- Mo(110)-(2×1)-O (θ = 1/2, 3-fold hollow sites), surface Mo atom (bonded to O and 9 Mo, and to N and F of the adsorbate; 1.0 Å below the adsorbate-free surface's top heavy atom) beside reacted NF3 (split into N (on Mo) and 3 × F (on Mo)), at a coverage of 0.89/nm²: r2SCAN ΔSCF on r2SCAN+rVV10 geometries (remark: its lab check passed, but had no case like this; other products may be lower) Fermi-referenced Mo 3d5/2 XPS binding energy calibrated to a single measured peak 228.44 eV, Mo 3d5/2 core-level shift with respect to the substrate line 0.54 eV, initial-state contribution to the Mo 3d5/2 core-level shift relative to the substrate peak 0.64 eV, final-state contribution to the Mo 3d5/2 core-level shift relative to the substrate peak -0.10 eV